DFT results

Co3Pt2O7 [P3]; r2SCAN meta-GGA (remark: the magnetic order is undecided); net magnetic moment: 0.1 μB per atom
BaBi [P6$_{3}$/mmc, No. 194]; r2SCAN meta-GGA; volume: 46 Å³ per atom
B$_{5}$AsN$_{4}$ [P2$_{1}$/c, No. 14]; r2SCAN+rVV10; volume: 11 Å³ per atom
Li$_{2}$NiFe$_{2}$O$_{5}$ [C2/m, No. 12]; r2SCAN+U; density: 4.51 g/cm³; energy above competing phases: 155 meV/atom; states at Fermi level: 0.20 per eV per atom
Pt$_{4}$Ga$_{7}$ [P-43m, No. 215]; r2SCAN meta-GGA; density: 10.24 g/cm³; energy above competing phases: 114 meV/atom; cohesive energy: 4.40 eV/atom; states at Fermi level: 0.35 per eV per atom
strontium dibromide [Pnma, No. 62]; r2SCAN meta-GGA; net magnetic moment: 0.0 μB per atom
Pa2CrSi2 [Pbam]; r2SCAN meta-GGA; calculated band gap: 0.0 eV
CrAuAl$_{2}$ [R3m, No. 160]; r2SCAN meta-GGA; largest atomic moment: 2.94 μB; magnetisation: 0.01 T; size of the spin polarisation at Fermi level: 9 %